Within r2SCAN with HSE06 band edges, the TaC–InP(110) interface (remark: this method failed a lab check: a barrier's change between two contacts on one III–V crystal; this method failed a lab check: a barrier's change between two nitrides or other such compounds on Si or Ge) is found to have an electron barrier of -0.00160 eV and a hole barrier of 1.34 eV.
Cu(111) deposited on MgPSe3(0001) was studied in r2SCAN+rVV10 (remark: this method failed a lab check: work of separation), where its work of separation equals 0.681 J/m².
Within r2SCAN+rVV10, Cu(111) deposited on monoclinic HfO2(10-1) is found to have a shortest distance across of 1.97 Å and an interface dipole of 0.719 eV.
Within r2SCAN+rVV10 with HSE06 band edges, Te3SeO8(001) deposited on CaSO4(001) is found to have a valence offset (film less substrate) of 0.873 eV and a conduction offset (film less substrate) of -3.43 eV.
the TiS3 monolayer/Al(110) interface was studied in r2SCAN+rVV10 with HSE06 band edges (remark: the sheet didn't stay whole; this method failed a lab check: a barrier's change between two contacts, against spectra), where its electron barrier equals 0.137 eV and its hole barrier equals 0.979 eV.
Within r2SCAN, Mg3WO6 (magnesium tungsten oxide) (P21/c, no. 14) is found to have a bulk modulus of 155 GPa.
InSe(0001) [P63/mmc] deposited on Ba2NF(01-12), lattice match 2 was studied in r2SCAN+rVV10, where its work of separation equals 0.487 J/m², its shortest distance across equals 3.59 Å and its interface dipole equals 2.47 eV.
Cr2AlC(0001) deposited on ScRh3(111) was studied in r2SCAN+rVV10, where its work of separation equals 5.35 J/m², its shortest distance across equals 2.56 Å and its contact potential equals 0.472 eV.
Sr4P2O(110) deposited on Nd2O3(0001) was studied in r2SCAN+rVV10, where its work of separation equals 0.575 J/m², its shortest distance across equals 2.55 Å and its interface dipole equals -1.23 eV.
LiI(110) deposited on CuInS2(101) was studied in r2SCAN+rVV10 with HSE06 band edges, where its valence offset (film less substrate) equals -1.39 eV and its conduction offset (film less substrate) equals 2.38 eV.
CdGeAs2(101) deposited on cubic C(110) was studied in r2SCAN+rVV10 with HSE06 band edges, where its valence offset (film less substrate) equals 1.07 eV and its conduction offset (film less substrate) equals -3.78 eV.
Within r2SCAN+rVV10, I4/mmm In(001) on I4/mmm WSi2(001), fit 2 is found to have a work of separation of 1.74 J/m², a shortest distance across of 2.65 Å and a contact potential of -0.723 eV.
Cu2ZnSiS4(010) deposited on hexagonal ZnS(10-10) [4H polytype] was studied in r2SCAN+rVV10, where its work of separation equals 0.574 J/m², its shortest distance across equals 2.29 Å and its interface dipole equals -0.345 eV.
NbTa on amorphous ZrO2 was studied in r2SCAN (remark: a learned potential made the glass; this method failed a lab check: effective work function on HfO₂), where its effective work function equals 3.84 eV.
Rh on InP(110) was studied in r2SCAN, where its interface energy equals -1.24 J/m².
Within r2SCAN, FeRu deposited on amorphous HfO2 (remark: a learned potential made the glass) is found to have a work function of the parted electrode of 4.46 eV and a unrelaxed work of separation of 2.14 J/m².